{"formula": "tetragonal IrRh2Sn", "sg": "I4/mmm, #139", "xc": "PET-MAD-S 1.6 (machine-learned potential)", "elastic tensor component C44 [GPa]": 109.2, "ν (Hill average)": 0.317, "longitudinal wave speed c_L in a polycrystal [km s⁻¹]": 4.877, "transverse wave speed c_T in a polycrystalline solid [km s⁻¹]": 2.526, "Debye temperature from elastic constants [K]": 340.5}
{"formula": "monoclinic O6Pb2SSe", "sg": "Pm, #6", "xc": "LDA", "hole effective mass (harmonic mean over directions) [mₑ]": 1.919}
{"formula": "monoclinic MgPb3Se3SnTe2", "sg": "Cm, #8", "xc": "GGA-PBE", "mean bond length at the Pb site for 6-fold coordination [Å]": 3.167, "mean bond length at the Sn site for 6-fold coordination [Å]": 3.154}
{"formula": "C49 Si2Ti(001) surface", "sg": "Cmcm, #63", "case": "5.3 Å film", "xc": "r²SCAN", "electronic DOS in a window of about ±0.2 eV centered on the Fermi energy [states/eV per atom]": 0.453}